We ran r2SCAN meta-GGA on F₁₁Pd₂Sr in I4/mcm and found that its magnetization is 0.055 T and its DOS spin polarization at E_F is -96 %. We ran r2SCAN meta-GGA on AgCu₂F₈Ru in P1̄ and found that its magnetization is 0.22 T. We ran r2SCAN+U on Li₃Ni₂O₆Pt in C2/m and found that its magnetization is 0.32 T and its DOS spin polarization at E_F is 100 %. When Ni₂Pd₃Pt in C2/m is calculated with r2SCAN meta-GGA, the magnetization is 0.44 T and the DOS spin polarization at E_F is -54 %. When La₃Sb₂Sc in Immm is calculated with r2SCAN+rVV10, the magnetization is 0.19 T and the DOS spin polarization at E_F is -9 %. We ran r2SCAN meta-GGA on EuYGe2O7 in C2 and found that its magnetization is 0.44 T. When Yb4Si2O7S3 in I41/amd is calculated with r2SCAN meta-GGA, the magnetization is 0.20 T and the DOS spin polarization at E_F is -100 %. When Mn₃Pd₁₂Sb in P4/mmm is calculated with r2SCAN meta-GGA, the magnetization is 0.71 T and the DOS spin polarization at E_F is -38 %. We ran r2SCAN+U on BaF₆V in C2/m and found that its magnetization is 0.10 T. When Li4CoSiO6 in C2 is calculated with r2SCAN+U, the magnetization is 0.13 T. We ran r2SCAN meta-GGA on Sr4GaAl in P4/mmm and found that its magnetization is 0.002 T and its DOS spin polarization at E_F is -4 %. When MgO₈RbRu₂ in P3̄ is calculated with r2SCAN meta-GGA, the magnetization is 0.18 T and the DOS spin polarization at E_F is 100 %. When Am₃O₇Sb in P1̄ is calculated with r2SCAN meta-GGA, the magnetization is 1.33 T. We ran r2SCAN meta-GGA on BiMg₂O₆Zr in R3 and found that its magnetization is 0.097 T. When AlMnNiRu in F4̄3m is calculated with r2SCAN meta-GGA, the magnetization is 0.93 T and the DOS spin polarization at E_F is 63 %. When PuTcF7 in P21 is calculated with r2SCAN meta-GGA, the magnetization is 0.17 T.